Computed values

[TASK] O vacancy with 2 of its neighboring O swapped for 2 N, near the a-SiO2/a-InGaZnO4 interface, 6.4 Å into the a-InGaZnO4 from interface 1 (remark: one site in one model; a metastable level in HSE06; the glass itself may hold the carrier; a nearby site is lower; a lower state of another sort isn't counted; includes a wider rearrangement of the stack; an unsure charge correction; the same calculation in HSE06 missed its lab check): (+4/+3) charge transition level above the a-InGaZnO4 VBM = 0.39 eV